Computed values

r2SCAN+rVV10//rev-vdW-DF2 gives the elementary step Ni(CH2CHCH2)* → Ni(CH2CCH2)* + H* on the Ni-terminated (100) surface of δ-Ni2Si (axes b < a < c) (remark: this method puts whole depositions too far uphill) an energy change of the surface reaction, each species adsorbed on its own of 0.66 eV.
rev-vdW-DF2 gives the bond scission of adsorbed CH3CHCHCH2 that gives CH2CHCHCH2* and H* on rhodium (111) (remark: not checked against measurements) an energy change of the surface reaction, each species adsorbed on its own of -0.21 eV.
rev-vdW-DF2 on r2SCAN+rVV10 geometries predicts that the reaction Si-N + H2O → Si-OH + H-N of one molecule with one Si-N bond in SiN:H (amorphous, H content 20 at.%, model Si44N62H26) (at one 1.8 Å bond picked as typical, with the attacked Si bonded to 4 N, and the leaving N to 3 Si at angles of 113° and 140° to the bond) (remark: the same calculation in r2SCAN+rVV10 missed its lab check on reaction energies; the glass is a bond-switching model; the attacked bond doesn't fully break; includes a lasting rearrangement of the glass) has an energy change on reaction, starting from the free gas and the gas-free glass (negative when favoured) of 1.38 eV.
r2SCAN+rVV10//rev-vdW-DF2 predicts that H abstraction from BH3* forming BH2* and H* on Ru(0001) functionalized with 2.5 acac per nm² (1.59 nm² cell, acac: acetylacetonate) (remark: not checked against measurements) has an energy change of the surface reaction, each species adsorbed on its own of 0.51 eV.
r2SCAN+rVV10 gives the reaction [C2H6N]* + Mo(PhEt)2 → [C2H6N]Mo(PhEt)* + PhEt (Mo(PhEt)2 = bis(ethylbenzene)molybdenum) at a full inhibitor layer of bis(dimethylamino)dimethylsilane (bound by SiMe2(NMe2)2 → SiC4H12N* + C2H6N*; 1.1 per nm²), less one molecule per cell, on TiN(100) (clean surface) (1.78 nm² cell) (remark: not checked against measurements; a structure isn't fully relaxed; the separated products may be too high) a ΔE_r for non-interacting reactants going to non-interacting products of -0.63 eV.
rev-vdW-DF2//r2SCAN+rVV10 gives the etch step *ReO + *O → ReO2(g) (the Re is an adatom, and takes O from the terrace) on Re(0001) with 3.8×10¹⁴ cm⁻² O adsorbed on the terrace (1.05 nm² cell) (remark: not checked against measurements; the open-shell product is less sure) an overall reaction energy to the desorbed products of 5.60 eV, a desorption energy of the volatile product of 5.41 eV and an E_des (from the most stable adsorbed form found) of 5.89 eV.
rev-vdW-DF2 predicts that the reaction CH3NH2* → CH3* + NH2* on Si-terminated MnP-type RhSi(011) (axes b < a < c) (remark: not checked against measurements) has an energy change of the surface reaction, each species adsorbed on its own of -0.66 eV.
optB88-vdW//rev-vdW-DF2 gives the reaction Mo(PF2)* → Mo* + PF2* on Mo(110) (remark: this method puts whole depositions too far uphill) an energy change of the surface reaction, each species adsorbed on its own of -0.11 eV.
rev-vdW-DF2 on r2SCAN+rVV10 geometries predicts that the reaction Si-CH3 + NH3 → Si-NH2 + CH4 of one molecule with one Si-CH3 bond in organosilicate glass (SiCOH) with CH3/Si = 2/3 (Si27C18O45H54 model) (at one 1.83 Å bond picked for a low transition state, with the attacked Si bonded to 3 O and 1 C, and the leaving C to 3 H and 1 Si at angles of 110°, 110° and 113° to the bond) (remark: the same calculation in r2SCAN+rVV10 missed its lab check on reaction energies; the glass is a bond-switching model) has a reaction energy ΔE (from the isolated molecule and bare glass, byproduct released as gas, negative if favorable) of -0.67 eV.
RPBE//rev-vdW-DF2 gives SiBrCl* → SiCl* + Br* on the Si/Ti-terminated C54-TiSi2(131) surface (lattice parameters a < b < c) (remark: not checked against measurements) an energy change of the surface reaction, each species adsorbed on its own of -0.35 eV.
r2SCAN+rVV10 gives the reaction Hf(NMe2)4 → Hf(NMe2)3* + NMe2* (Hf(NMe2)4 = tetrakis(dimethylamido)hafnium) at a full inhibitor layer of ethanol (bound by EtOH → C2H5O* + ½ H2; 6.7 per nm²) on pristine W(110) (1.48 nm² cell) (remark: not checked against measurements; a product has no bond to the surface, and might desorb; the inhibitors move aside, over an unknown barrier) a final-state energy with products adsorbed, relative to reactants at infinite separation of 2.04 eV.
r2SCAN+rVV10//rev-vdW-DF2 gives the reaction CH3N(CH3)CH2C* → CH3N(CH3)CHC* + H* on Al/Ni-terminated NiAl(110) (remark: not checked against measurements) an energy change of the surface reaction, each species adsorbed on its own of -0.13 eV.
optB88-vdW//rev-vdW-DF2 gives the surface reaction Al(CH3)2Cl2(ads) + TaCl4(ads) → Ta(CH3)Cl4(ads) + Al(CH3)Cl2(ads) on Al-terminated Al3Ta(110) (remark: this method puts whole depositions too far uphill; the program warned about an electronic state) an energy change of the surface reaction, each species adsorbed on its own of 0.48 eV.
rev-vdW-DF2 predicts that the bond scission of adsorbed HCOOH that gives HCOO* and H* on iridium (211) (remark: not checked against measurements) has an energy change of the surface reaction, each species adsorbed on its own of -1.20 eV.
optB88-vdW//rev-vdW-DF2 gives CH3NH2* → CH3NH* + H* on the Si-terminated Mo3Si(110) surface (remark: not checked against measurements) an energy change of the surface reaction, each species adsorbed on its own of 0.19 eV.
r2SCAN+rVV10//rev-vdW-DF2 predicts that the dissociation of SiClN(C(CH3)(NCH3))(CH3)* into Me-amd* and SiCl* on Si-terminated CoSi2(111) (Me-amd: N,N'-dimethylacetamidinate) (remark: not checked against measurements) has an energy change of the surface reaction, each species adsorbed on its own of -0.04 eV.
r2SCAN+rVV10 gives the ligand transfer F* + SiCl4 → Cl* + SiFCl3, which hands Cl to a top Al atom (originally bonded to 3 O and 3 F) on fluorine-passivated α-Al2O3(0001) with 15.3 fluorine atoms per nm² (1.37 nm² cell) (remark: not checked against measurements; a surface atom is also pulled from its site; the product has a lower form) an energy change of reaction, separated reactants to products after desorption of 2.33 eV and a desorption energy of the volatile product of 0.47 eV.
RPBE//rev-vdW-DF2 predicts that the reaction Sc(CH3NC(CH3)NCH2)(Me-amd)* → Sc(Me-amd)* + CH3NC(CH3)NCH2* on Sc/Si-terminated ScSi(010) (axes c < a < b) (Me-amd: N,N'-dimethylacetamidinate) (remark: this method puts whole depositions too far uphill; the program warned about an electronic state) has an energy change of the surface reaction, each species adsorbed on its own of 1.36 eV.
optB88-vdW//rev-vdW-DF2 gives OSiO(ads) → SiO(ads) + O(ads) on CoAl(110) with mixed Al/Co termination (remark: not checked against measurements) an energy change of the surface reaction, each species adsorbed on its own of 0.18 eV.
RPBE//rev-vdW-DF2 gives CH2NH2(ads) → CH2NH(ads) + H(ads) on Al3Sc(111) with mixed Al/Sc termination (remark: not checked against measurements) an energy change of the surface reaction, each species adsorbed on its own of -0.36 eV.
rev-vdW-DF2 on r2SCAN+rVV10 geometries predicts that the reaction Si-C + H2 → Si-H + H-C of one molecule with one Si-C bond in hydrogenated amorphous silicon-carbon alloy (a-SiC:H) with 42 at.% H (model composition Si40C44H60) (at one 1.88 Å bond picked as typical, with the attacked Si bonded to 4 C, and the leaving C to 2 H and 2 Si at angles of 107°, 108° and 111° to the bond) (remark: the same calculation in r2SCAN+rVV10 missed its lab check on reaction energies; the glass is a bond-switching model) has an energy change on reaction, starting from the free gas and the gas-free glass (negative when favoured) of 1.10 eV.
rev-vdW-DF2 predicts that the bond scission of adsorbed CHNH2 that gives CHNH* and H* on copper (111) (remark: not checked against measurements) has an energy change of the surface reaction, each species adsorbed on its own of 0.10 eV.
r2SCAN+rVV10 predicts that the reaction H* + H* → H2(g) (recombinative desorption) at neighbouring atoms of two dimers in one row (Si-H and Si-H) on H-covered Si(001)-2×1, with one As atom just under the site (2.36 nm² cell) (remark: not checked against measurements) has a reaction energy ΔE_r to the isolated products of 1.32 eV, a reaction energy to the adsorbed products, before desorption of 1.28 eV and a desorption energy of the gas-phase product of 0.04 eV.
r2SCAN+rVV10//rev-vdW-DF2 gives SiClF_ad → SiF_ad + Cl_ad on PtSi (011) (Si-terminated, axes b < a < c) (remark: not checked against measurements) an energy change of the surface reaction, each species adsorbed on its own of -0.48 eV.